Computed values

ordered AgGa0.5Al0.5O2 in P2/m, 7.5 GPa; DFT (PBE) (remark: doubtful); hole mass (harmonic mean over directions) 0.709 m_e
ordered ScIn0.5Ga0.5O3 in Cm; DFT (PBEsol) (remark: doubtful); hole mass (harmonic mean over directions) 1.394 m_e
Pb2BiNbO6 (lead bismuth niobium oxide) in Pmm2, 4 GPa; r2SCAN+rVV10 (remark: doubtful); hole mass (harmonic mean over directions) 1.391 m_e
tetragonal SrZrO3; BLYP (remark: doubtful); hole mass (harmonic mean over directions) 2.401 m_e
SnCdSe2 (tin cadmium selenide) in R3m; DFT (r2SCAN); hole mass (harmonic mean over directions) 0.704 m_e
Ga2O3 in Pbcn; DFT (r2SCAN) (remark: doubtful); hole mass (harmonic mean over directions) 1.970 m_e
Ba2YNbO6 (barium yttrium niobium oxide) in Fm-3m; LAK (remark: doubtful); hole mass (harmonic mean over directions) 1.485 m_e
4H-SiC in P63mc; revPBE; hole mass (harmonic mean over directions) 0.620 m_e; vs experiment: hole mass 1 m_e (4H, 300 K)
LaYAl2O6 in I-42m, +0.8% uniaxial strain along [100]; DFT (r2SCAN) (remark: doubtful); hole mass (harmonic mean over directions) 1.147 m_e
ordered Mg0.75Cd0.25O in Pm-3m, ε_biax = -2% in the (001) plane; GLLB-SC (remark: doubtful); hole mass (harmonic mean over directions) 0.747 m_e
matlockite-type BiOBr, uniaxial strain ∥ [100]: +1.5%; r2SCAN+D3(BJ) (remark: doubtful); hole mass (harmonic mean over directions) 1.067 m_e
ScBN2 in P3m1; rev-vdW-DF2; hole mass (harmonic mean over directions) 1.113 m_e
Mg5ZnS6 in Cmmm; DFT (PBE); hole mass (harmonic mean over directions) 0.566 m_e; shear modulus (Hill average) 50.76 GPa; Young's modulus (Hill average) 124.6 GPa; Poisson's ratio (Hill average) 0.228; longitudinal speed of sound in a polycrystal 6.953 km/s
B2NP in Amm2; rVV10 (remark: doubtful); hole mass (harmonic mean over directions) 0.490 m_e
HfSi2O6 in C222, with the lattice vectors of TiSi2O6; DFT (PBE) (remark: doubtful); hole mass (harmonic mean over directions) 1.742 m_e
corundum-type In2O3 in R-3c, ε_biax = +3.6% in the (0001) plane; PW91 (remark: doubtful); hole mass (harmonic mean over directions) 2.567 m_e